crystal	symmetry	system	theory	result
orthorhombic Cu1 Fe1 Pt1	Imm2, No. 44	neutral Fe on the Cu site, 27-atom cell	r2SCAN	mean radial displacement of the defect's first coordination shell (positive outward) -0.006 Å; largest displacement of a host atom 0.055 Å
tetragonal Au3 Ca2 Sn1 Zn4	P4̄m2, No. 115	-	PBEsol	mean density of states in a window of roughly ±0.4 eV centred on EF 0.405 states/eV per atom